* Cs2AgBaBr5 (Cmc2_1, orthorhombic): r2SCAN+rVV10 formation energy -1.8 eV per atom
* YSc2Sb (Cmcm): r2SCAN mean spins with what they induce (Sc) 0.84 μB
* ScZr2NbZn8 (R3m, rhombohedral): r2SCAN plasma frequency 2.51 eV, rms Fermi velocity 3.17 ×10⁵ m/s, resistivity times mean free path 27.0 ×10⁻¹⁶ Ω m², lowest plasma frequency 2.43 eV, highest plasma frequency 2.55 eV, resistivity times mean free path along best axis 24.3 ×10⁻¹⁶ Ω m²
* Ce2Ni5B4 (C2/m, monoclinic): r2SCAN elastic constant (C44) 64.2 GPa, elastic constant (C55) 42.2 GPa, elastic constant (C66) 109 GPa, elastic constant (C15) 28.0 GPa, elastic constant (C25) -5.4 GPa, elastic constant (C35) 6.8 GPa
* C13H11N3O2 (Cc, monoclinic): r2SCAN+rVV10 electrons per atom (filled shells, N 2p) 2.7, band centre from the valence band top (filled shells, N 2p) -6.10 eV
* Sr3Pd2Pt2Ga4 (P-3m1): r2SCAN plasma frequency 5.12 eV, rms Fermi velocity 6.75 ×10⁵ m/s, resistivity times mean free path 14.0 ×10⁻¹⁶ Ω m², lowest plasma frequency 3.97 eV, highest plasma frequency 5.60 eV, resistivity times mean free path along best axis 11.7 ×10⁻¹⁶ Ω m²
* Ca2Cu4GeSi3 (P-4m2, tetragonal): r2SCAN nearest neighbours (Cu–Si) 2.36 Å, nearest neighbours (Cu–Ge) 2.45 Å, nearest neighbours (Ca–Si) 3.09 Å
* Ag3Zn4In (Pmma, orthorhombic): r2SCAN electrons per atom (filled shells, In 5p) 3.3, band centre from the Fermi level (filled shells, In 5p) -3.69 eV
* LaRuZn4 (Cmmm, orthorhombic), Ru-99 Mossbauer data: r2SCAN isomer shift against Ru metal (Ru) -0.31 mm/s, quadrupole coupling (Ru) 1.42 mm/s, field gradient Vzz (Ru) 18.3 ×10²¹ V/m², field gradient's asymmetry (Ru) 0.47
* cubic trizinc dinitride: r2SCAN electron density of states mass 0.027 m_e, effective density of conduction states at 300 K 1.1e+17 per cm³, distance to the next conduction band 2.30 eV, hole mass 1.1 m_e, hole density of states mass 3.0 m_e, effective density of valence states at 300 K 1.3e+20 per cm³
* Li2PbCdF8 (Cmmm, orthorhombic): r2SCAN mean Bader basin volume (Li) 3.2 Å³, mean Bader basin volume (Pb) 13.0 Å³, mean Bader basin volume (Cd) 14.6 Å³, mean Bader basin volume (F) 15.1 Å³
* CaCu3P2 (C2/m, monoclinic): r2SCAN bulk modulus 101 GPa